{"compound": "MnP-type vanadium monosulfide", "system": "biaxially strained by -1% in the (001) plane", "method": "PBEsol", "softest optical mode frequency at q = 0 (negative if unstable) [cm-1]": 147.1}